Computed values

- In interstitial in a-Ru50Ta50, atom relaxed after insertion at the largest voids, unweighted mean over sites: PBEsol on r²SCAN geometries (remark: not checked against measurements; a learned potential made the glass; some hops don't start from their lowest state) solution energy at the easiest hop's saddle (against bulk In) 2.65 eV
- Cu interstitial in a-Pd80Si20, atom relaxed after insertion at the largest voids, unweighted mean over sites: DFT (r2SCAN) (remark: not checked against measurements; a learned potential made the glass; some hops end in hardly any well) solution energy at the easiest hop's saddle (against bulk Cu) 1.24 eV
- an extra Ag atom in amorphous Ru50Ta50, relaxed from the largest voids, mean over sites: RPBE on r²SCAN geometries (remark: not checked against measurements; a learned potential made the glass; some hops end in hardly any well) solution energy at the easiest hop's saddle (against bulk Ag) 2.76 eV
- Ru interstitial in a-Ru50Ti50, atom relaxed after insertion at the largest voids, unweighted mean over sites: PBEsol on r²SCAN geometries (remark: not checked against measurements; a learned potential made the glass; some hops don't start from their lowest state; the glass settled further at some sites; some hops end in hardly any well) solution energy at the easiest hop's saddle (against bulk Ru) 0.71 eV